We ran r²SCAN on Ca2RhPdSn4 (Amm2) and found that its elastic constant (C11) is 97.4 GPa, its elastic constant (C12) is 77.8 GPa, its elastic constant (C13) is 38.7 GPa, its elastic constant (C22) is 131 GPa, its elastic constant (C23) is 41.6 GPa and its elastic constant (C33) is 98.1 GPa.

When tetragonal HfRh<sub>4</sub>Zn<sub>3</sub> (P4/mmm) is calculated with r²SCAN, the unscreened plasma energy of free electrons is 4.57 eV, the least unscreened plasma energy over polarisations is 4.38 eV, the lowest plasmon is 14.09 eV, the sunlight absorbed by an opaque piece is 45 %, the daylight through a 10 nm film is 22 % and the width of hyperbolic range is 0.00 eV.

We ran r2SCAN+rVV10 on Na5UTe5 (C2/m) and found that its electron density of states mass is 6.3 m_e, its effective density of conduction states at 300 K is 3.9e+20 per cm³, its distance to the next conduction band of its spin is 0.01 eV, its hole mass is 1.9 m_e, its hole density of states mass is 5.3 m_e and its effective density of valence states at 300 K is 3.1e+20 per cm³.

We ran r²SCAN on monoclinic YAu<sub>3</sub>Si<sub>2</sub> (C2/m) and found that its interband ε2 (3 eV) is 13 and its interband ε2 (5 eV) is 8.3.

We ran r²SCAN on orthorhombic Ca<sub>2</sub>InGe (Amm2) and found that its elastic constant (C11) is 96.2 GPa, its elastic constant (C12) is 21.2 GPa, its elastic constant (C13) is 24.4 GPa, its elastic constant (C22) is 77.8 GPa, its elastic constant (C23) is 17.0 GPa and its elastic constant (C33) is 93.0 GPa.

We ran r²SCAN on hexagonal LaMg<sub>3</sub>Pd<sub>2</sub> (P6/mmm) and found that its electrons per atom (filled shells, La 5d) is 2.4, its band centre from the Fermi level (filled shells, La 5d) is -1.64 eV, its electrons per atom (filled shells, La 4f) is 0.1, its band centre from the Fermi level (filled shells, La 4f) is -1.86 eV, its electrons per atom (filled shells, Pd 4d) is 9.6 and its band centre from the Fermi level (filled shells, Pd 4d) is -3.08 eV.

We ran r²SCAN on orthorhombic PrCoSb<sub>3</sub> (Pbcm) and found that its volume is 24 Å³/atom.

We ran r2SCAN+rVV10 on LaCuTe2 (P-421m) and found that its quadrupole coupling size (La) is 32.6 MHz, its highest NQR line (La) is 6.52 MHz, its field gradient Vzz (Te) is 19.9 ×10²¹ V/m² and its field gradient's asymmetry (Te) is 0.63.

When trigonal V<sub>10</sub>Si<sub>6</sub>N (P-31m) is calculated with r²SCAN, the electrons per atom (filled shells, V 3d) is 4.0, the band centre from the Fermi level (filled shells, V 3d) is -2.29 eV, the electrons per atom (filled shells, Si 3p) is 3.0, the band centre from the Fermi level (filled shells, Si 3p) is -4.04 eV, the electrons per atom (filled shells, N 2p) is 4.1 and the band centre from the Fermi level (filled shells, N 2p) is -6.07 eV.

We ran r2SCAN+U on triclinic Cu<sub>6</sub>MgOF<sub>11</sub> (P1) and found that its largest spin moment within a sphere is 0.77 μB.

When monoclinic Sr<sub>2</sub>AgWO<sub>6</sub> (C2/m) is calculated with r²SCAN, the formation energy is -2.3 eV/atom.

We ran r2SCAN+rVV10 on monoclinic Ba<sub>2</sub>YUS<sub>6</sub> (P2<sub>1</sub>/c) and found that its volume is 27 Å³/atom.

We ran r2SCAN+rVV10 on Pb2US4 (Pbam) and found that its volume is 26 Å³/atom.

When orthorhombic Ba<sub>2</sub>Sn<sub>3</sub>Sb<sub>6</sub> (Pnma) is calculated with r2SCAN+rVV10, the electron density of states mass is 0.59 m_e, the effective density of conduction states at 300 K is 1.1e+19 per cm³, the distance to the next conduction band is 0.00 eV, the hole mass is 0.93 m_e, the hole density of states mass is 1.2 m_e and the effective density of valence states at 300 K is 3.4e+19 per cm³.

When Hf6FeIn2 (P-62m) is calculated with r²SCAN, the states at Fermi level with spin-orbit coupling is 0.85 per eV per atom.

We ran r2SCAN + spin-orbit coupling on PbZrGeO5 (C2/c) and found that its r2SCAN gap with the coupling is 3.28 eV.